Computed values

Compound  Space group  Case  Functional  Remark  Result
In₃AlAs₄  P4̄3m  In-site Cd, ordered alloy  r2SCAN+rVV10 with HSE06 band edges  this method missed its lab check  most positive thermodynamically stable charge state 0.00 e; lowest stable charge state q -1 e
InP  F4̄3m  Si_P substitutional defect at a 90° Shockley partial with P core, Burgers vector 1/6⟨112⟩, line along ⟨110⟩, glide plane (111), core structure: glide set, with the double-period reconstruction, one defect per 16.7 Å of line  r²SCAN  this method missed its lab check in Si; includes the potential of a charged line, which depends on the cell  dislocation binding energy for a Fermi level 0.49 eV above the valence band maximum, positive if attractive 1.08 eV; dislocation binding energy for a Fermi level 1.03 eV above the valence band maximum, positive if attractive 1.08 eV
a 6-atom Ni cluster on θ-TaN(0001), with a full layer of NH in the places of the next N  -  lowest form found, unreacted with the surface  r2SCAN+rVV10  this method missed its lab check; a lower flat form between the capping groups may have been missed; a larger cell may hold a lower, longer shape; rests on an intact structure that is metastable against reacting with the surface; the program warned about an electronic state; the slab's magnetism may be an artefact; a cluster changed between flat and heaped in this method; an idealized termination  E_3 + E_3 − E_N (adsorbed clusters, N the total number of atoms) -1.20 eV
SiCl₂F* scission to SiCl₂* + F* on Si-terminated ZrSi₂ (021) (axis convention c < a < b)  -  -  optB88-vdW//rev-vdW-DF2  not checked against measurements  reaction energy relative to isolated adsorbed species, without coadsorbate interactions -0.05 eV
MgZn3Se4  P-43m  C on Zn's site, an ordered alloy  G0W0@r2SCAN + r2SCAN relaxation energies  the host's gap may be too narrow; not converged with the cell's size; not checked against measurements  E(2+/1+) - E_VBM 1.24 eV; E(1+/0) - E_VBM 1.64 eV; E(0/1-) - E_VBM 2.29 eV
amorphous indium gallium zinc oxide with an atomic ratio of In:Ga:Zn = 4:1:1  -  In atom (with a share of the trapped electrons; neighbours O at 2.12, 2.19, 2.24 and 2.30 Å; nearest metal Zn at 2.99 Å; 5.56 Å from the defect) at interstitial H (charge -1; as a hydroxyl; nearest metals In at 2.4 Å, Ga at 2.5 Å, In at 2.5 Å, In at 2.6 Å and Zn at 2.7 Å)  LAK ΔSCF on r2SCAN geometries  not checked against measurements; a learned potential made the glass; it may ionize in a larger cell; metals trap two of the electrons, and in HSE06 such forms are almost never as stable as charge +1; includes a lasting rearrangement of the glass; without the cell's charged background, about 0.2 eV higher per unit of positive charge  In 3d chemical shift in binding energy, referenced to the average of all In sites in the defect-free film -0.76 eV
a-InGaZnO₄ (cooling rate 3 K/ps)  -  O atom (of a hydroxyl; neighbours Ga at 1.88 Å (which has 4 O), In at 2.18 Å (6 O); H at 0.997 Å; 1.0 Å from the defect) at interstitial H (charge +1; as a hydroxyl; nearest metals Ga at 2.3 Å, In at 2.5 Å, In at 2.8 Å, In at 3.1 Å and Zn at 3.2 Å), 1 eV broadening applied, energy calibrant: measured ZnO peak  r2SCAN with a full core hole  not checked against measurements; a learned potential made the glass  O K-edge absorption intensity at the top of peak 1 of 2 (as a cross section) 0.67 Mb; cross section at the 2nd of 2 maxima in the O K-edge NEXAFS 1.47 Mb
amorphous phase of WO₃  -  reaction W-O + HF → W-F + H-O of one molecule with one W-O bond, at one 1.71 Å bond picked for a low transition state, with the attacked W bonded to 5 O, and the leaving O to 1 W, with the molecule beside it, before it reacts  r2SCAN+rVV10  a learned potential made the glass; its cells are open ones, with large voids  q_Bader(attacked W) 2.97 e; Bader charge on the leaving O atom -0.88 e; QTAIM charge of the molecule's F atom -0.79 e; AIM charge on the hydrogen atom being transferred 0.79 e